First-principles data

Task: estimate the r2SCAN+D3(BJ) result for a neutral Te-on-Sr antisite (next to 2 Ge, 3 I and 1 Te) in Sr4GeTeI2 (P2/m) (32-atom cell, from the pure elements).
Answer: ΔEf 0.69 eV

Q: What does r2SCAN give for Va_Mg⁰ in AgAuMg₂ (P4/mmm, #123) (32-atom cell, from the pure elements)?
A: The ΔEf is 1.61 eV.

Task: estimate the r2SCAN+D3(BJ) result for a neutral Ga vacancy (site 1 of 4) in Sc2TiGa9 (P4/mmm) (24-atom cell, from the pure elements) (remark: doubtful).
Answer: ΔEf 0.39 eV

Task: estimate the PET-MAD-S 1.6 (machine-learned potential) result for Va_N⁰ (site 1 of 4) in Al₃N₂As (P3m1, #156) (48-atom cell, from the pure elements).
Answer: ΔEf 4.23 eV

Q: What does PET-OMat-S (machine-learned potential) give for Va_Pt⁰ (site 1 of 2) in Pt₂Ca (P6₃/mmc, #194) (36-atom cell, Pt-rich)?
A: The ΔEf is 1.38 eV.

Q: What does r2SCAN give for Va_P⁰ in Cu₃PS₄ (copper thiophosphate) (P4̄3m, #215) (32-atom cell, from the pure elements)?
A: The ΔEf is 2.68 eV.

Task: estimate the HSE06 result for Va_Cu⁰ (5-fold site) in Cu₂RuO₅ (C2/m, #12) (32-atom cell, from the pure elements) (remark: doubtful: it includes the strain energy of another functional's geometry).
Answer: ΔEf 1.57 eV

Task: estimate the HSE06 result for Sn_Zn⁰ in SnZn₂La₅ (I4/mcm, #140) (32-atom cell, from the pure elements) (remark: doubtful: it includes the strain energy of another functional's geometry).
Answer: ΔEf -1.54 eV

Task: estimate the rMS-RPBEl result for Liᵢ⁰ in ordered Sc₀.₅In₀.₂₅Ga₀.₂₅N (Pmmm, #47) (32-atom cell, from the pure elements) (remark: doubtful: it includes the strain energy of another functional's geometry).
Answer: ΔEf 2.27 eV

Task: estimate the r2SCAN result for a neutral Ca interstitial in Na3Ca2BiO6 (Fddd) (24-atom cell, from the pure elements) (remark: doubtful).
Answer: ΔEf -2.15 eV

Q: What does r2SCAN+rVV10 give for a neutral Pd vacancy in Sc4Ru3Pd (P4/mmm) (32-atom cell, from the pure elements)?
A: The ΔEf is 2.52 eV.

Task: estimate the LDA result for Heᵢ⁰ in Y₂SSe₂ (Cmcm, #63) (30-atom cell, from the pure elements) (remark: doubtful: it includes the strain energy of another functional's geometry).
Answer: ΔEf 0.66 eV

Task: estimate the r2SCAN+SOC result for a neutral Si vacancy in Ba3Ga4Si2 (C2/m) (27-atom cell, from the pure elements) (remark: doubtful: it includes the strain energy of another functional's geometry).
Answer: ΔEf 2.02 eV

Q: What does MS0 give for Se_S⁰ in SnSSe (C2, #5) (36-atom cell, from the pure elements) (remark: doubtful: it includes the strain energy of another functional's geometry)?
A: The ΔEf is 0.11 eV.

Q: What does MACE-MPA-0+D3(BJ) (machine-learned potential) give for a neutral Se vacancy (site 2 of 2) in Sr5SSe4 (I4/mmm) (30-atom cell, from the pure elements)?
A: The ΔEf is 5.01 eV.

Task: estimate the r2SCAN result for Va_O⁰ in Zn₂Sr₂Sb₂O (P6₃/mmc, #194) (42-atom cell, from the pure elements).
Answer: ΔEf 4.08 eV

Task: estimate the r2SCAN+D3(BJ) result for Va_I⁰ (site 2 of 2) in I (iodine) (P2/c, #13) (32-atom cell, from the pure elements) (remark: doubtful: it includes the strain energy of another functional's geometry).
Answer: ΔEf 1.31 eV

Task: estimate the BEEF-vdW result for Cᵢ⁰ in Ir₃Ti₄ (P6₃/m, #176) (28-atom cell, Ti-rich) (remark: doubtful: it includes the strain energy of another functional's geometry).
Answer: ΔEf -1.08 eV

Task: estimate the r2SCAN+D3(BJ) result for a neutral S-on-Se antisite (site 1 of 6) in ZrPt3S2Se6 (P3m1) (36-atom cell, from the pure elements).
Answer: ΔEf -0.06 eV

Q: What does HSE06 give for Ti_Al⁰ (next to 8 Al and 4 Nb) in Al₁₀Nb₃Ti₃ (Cmmm, #65) (32-atom cell, from the pure elements) (remark: doubtful: it includes the strain energy of another functional's geometry)?
A: The ΔEf is 0.09 eV.

Task: estimate the HSE06 result for Hᵢ⁰ in GaSnCsF₆ (P1, #1) (27-atom cell, from the pure elements) (remark: doubtful: it includes the strain energy of another functional's geometry).
Answer: ΔEf 1.79 eV

Task: estimate the PBEsol result for a neutral Cl vacancy in Y3O4Cl (Cmcm) (32-atom cell, from the pure elements).
Answer: ΔEf 4.35 eV

Task: estimate the WC result for a neutral Ge vacancy in HfCoGe (P4/nmm) (24-atom cell, from the pure elements) (remark: doubtful: it includes the strain energy of another functional's geometry).
Answer: ΔEf 3.55 eV

Task: estimate the SOGGA result for Cuᵢ⁰ in PbScIO₆ (P312, #149) (27-atom cell, from the pure elements) (remark: doubtful: it includes the strain energy of another functional's geometry).
Answer: ΔEf 1.06 eV

Q: What does MS2 give for C_Al⁰ in AlWC₂ (P3m1, #156) (36-atom cell, from the pure elements) (remark: doubtful: it includes the strain energy of another functional's geometry)?
A: The ΔEf is 3.60 eV.

Q: What does GAM give for Zn_Be⁰ in ZnBeSe₂ (Pmc2₁, #26) (32-atom cell, from the pure elements)?
A: The ΔEf is -0.65 eV.

Q: What does r2SCAN give for Va_N⁰ in Ti₂N (dititanium nitride) (P3̄m1, #164) (27-atom cell, N-rich)?
A: The ΔEf is 4.46 eV.

Task: estimate the r2SCAN result for Va_Zn⁰ (9-fold site) in Ga₃Zn₈Sr₃ (P1̄, #2) (28-atom cell, from the pure elements) (remark: doubtful: a label or description may not fit the structure that was computed).
Answer: ΔEf 0.54 eV

Q: What does r2SCAN+SOC give for Va_N⁰ (site 2 of 8) in Nb₅Ta₂HfN₈ (P1, #1) (32-atom cell, from the pure elements) (remark: doubtful: it includes the strain energy of another functional's geometry)?
A: The ΔEf is 3.00 eV.

Task: estimate the r2SCAN result for Oᵢ⁰ in SnB₂TiO₆ (R3̄, #148) (40-atom cell, from the pure elements).
Answer: ΔEf -0.85 eV

Q: What does r2SCAN+SOC give for Li_Al⁰ in AlPtLi₂ (F4̄3m, #216) (64-atom cell, from the pure elements)?
A: The ΔEf is 1.13 eV.

Q: What does HSE06+D3(BJ) give for Te_Ti⁰ (next to 6 Se) in ordered Hf₀.₆Ti₀.₄Se₁.₈Te₀.₂ (P3m1, #156) (45-atom cell, from the pure elements) (remark: doubtful: it includes the strain energy of another functional's geometry)?
A: The ΔEf is 3.55 eV.